DFT results

PtCuNb16 (Cmmm) was studied in DFT-r2SCAN, where its average distance from Cu to its 8 nearest neighbors equals 2.804 angstrom.